Calculated properties

- HfNbSi (Ima2): PET-MAD-S 1.6 (machine-learned potential) volume 17.4 Å³/atom
- Co-Ir-Rh compound Co2Ir2Rh (P4/m, #83), 1/1 superlattice: PET-OMat-S (machine-learned potential) volume 13.0 Å³/atom
- CeS2 (cerium sulfide) (Fm-3m, #225): MS-PBEl onset of strong absorption (10 per μm) 1.232 eV, reflectance at 589 nm 34.77 %, refractive index at 589 nm 2.833, extinction coefficient at 589 nm 1.637, refractive index at 193 nm 2.746, extinction coefficient at 193 nm 1.651
- Cu2AlGaO4 (P-6m2), 2 + 2 superlattice: GGA-PBEsol static dielectric constant 10.1
- Hf2AuIn (I4/mmm): LDA density of states within about 0.4 eV of the Fermi level 0.845 states/eV per atom
- ScInNb2O8 (scandium indium niobium oxide) (P2, #3), 1/1 superlattice: SevenNet-0 (machine-learned potential) highest zone-centre vibration of the computed cell 768.1 cm⁻¹
- ScSe (scandium selenide) (P6_3/mmc, #194): GGA-PBEsol formation energy -1.72 eV/atom
- LaRhPdSbAs (P4/nmm): MACE-MPA-0 (machine-learned potential) formation energy -0.98 eV/atom
- TiNbAl2 (P4/mmm), 3 + 3 superlattice: BEEF-vdW volume 16.5 Å³/atom
- Pt-Al compound Pt2Al (I4/mmm, #139): r2SCAN+SOC density of states within about 0.4 eV of the Fermi level 0.339 states/eV per atom
- zircon-type YCrO4: mTASK density of states within about 0.4 eV of the Fermi level 0.327 states/eV per atom, spin polarisation near the Fermi level 100 %, largest spin moment on one atom 1.171 μB
- TaNbS4 (P-3m1), 2 + 2 superlattice: OFR2 density of states within about 0.4 eV of the Fermi level 0.673 states/eV per atom